[r²SCAN] La3Rh2Ir (space group No. 12): interband contribution to ε2 at 3 eV = 18, interband contribution to ε2 at 5 eV = 9.5
[r²SCAN] Mn2GaGe (space group No. 107): interband contribution to ε2 at 3 eV = 16, interband contribution to ε2 at 5 eV = 11
[r²SCAN] rock-salt PaAs: interband contribution to ε2 at 3 eV = 23, interband contribution to ε2 at 5 eV = 7.1
[r²SCAN] ScMgIn (space group No. 189): interband contribution to ε2 at 3 eV = 9.5, interband contribution to ε2 at 5 eV = 8.6
[r²SCAN] Li4Pd2TlGe (space group No. 115): interband contribution to ε2 at 0.5 eV = 92, interband contribution to ε2 at 0.75 eV = 49, interband contribution to ε2 at 1 eV = 22, interband contribution to ε2 at 1.25 eV = 13, interband contribution to ε2 at 1.5 eV = 7.3, interband contribution to ε2 at 2 eV = 3.2
[r²SCAN] NaEuB12 (space group No. 225): interband contribution to ε2 at 0.5 eV = 64, interband contribution to ε2 at 0.75 eV = 20, interband contribution to ε2 at 1 eV = 4.6, interband contribution to ε2 at 1.25 eV = 3.2, interband contribution to ε2 at 1.5 eV = 2.4, interband contribution to ε2 at 2 eV = 1.6
[r²SCAN] Pt5Zn6 (space group Immm): interband contribution to ε2 at 3 eV = 9.9, interband contribution to ε2 at 5 eV = 6.6
[r2SCAN+rVV10] La4P3S (space group No. 65): interband contribution to ε2 at 3 eV = 6.1, interband contribution to ε2 at 5 eV = 7.2
[r²SCAN] Ti2Al4C5 (space group No. 166): interband contribution to ε2 at 0.5 eV = 6.0, interband contribution to ε2 at 0.75 eV = 14, interband contribution to ε2 at 1 eV = 11, interband contribution to ε2 at 1.25 eV = 9.7, interband contribution to ε2 at 1.5 eV = 14, interband contribution to ε2 at 2 eV = 10
[r²SCAN] Y3Ni2Sn4 (space group No. 12): interband contribution to ε2 at 0.5 eV = 36, interband contribution to ε2 at 0.75 eV = 29, interband contribution to ε2 at 1 eV = 24, interband contribution to ε2 at 1.25 eV = 25, interband contribution to ε2 at 1.5 eV = 20, interband contribution to ε2 at 2 eV = 15
[r²SCAN] VRuRh4 (space group No. 65): interband contribution to ε2 at 0.5 eV = 154, interband contribution to ε2 at 0.75 eV = 105, interband contribution to ε2 at 1 eV = 92, interband contribution to ε2 at 1.25 eV = 90, interband contribution to ε2 at 1.5 eV = 72, interband contribution to ε2 at 2 eV = 43
[r2SCAN+rVV10] HfTeS (space group No. 12): interband contribution to ε2 at 3 eV = 5.7, interband contribution to ε2 at 5 eV = 9.3